NpAsTe (space group P4/nmm, No. 129) by PBEsol+SOC => density of states within about 0.2 eV of the Fermi energy 1.992 states/eV per atom, maximum atom-resolved spin moment 3.171 Bohr magnetons, maximum on-site orbital magnetic moment (absolute value) 3.374 Bohr magnetons
Sr$_{2}$IrPtSi$_{2}$ (space group P$\bar{4}$m2, No. 115), +3.6% shear strain between [100] and [001] by mBEEF => density of states within about 0.2 eV of the Fermi energy 0.275 states/eV per atom, energy difference ΔE with respect to the unstrained lattice 1.798 meV atom⁻¹, shear stress component 0.645 GPa
MgHfRh4Zn2 (space group No. 123) by optB86b-vdW => density of states within about 0.2 eV of the Fermi energy 0.351 states/eV per atom
Ge$_{7}$Sn (space group P$\bar{4}$3m, No. 215) by LDA => density of states within about 0.2 eV of the Fermi energy 0.024 states/eV per atom, arithmetic mean of the Voigt and Reuss shear moduli 47.68 GPa, E$_{VRH}$ 115.6 GPa, C$_{11}$ 114.5 GPa, C$_{12}$ 43.07 GPa, C$_{44}$ 57.85 GPa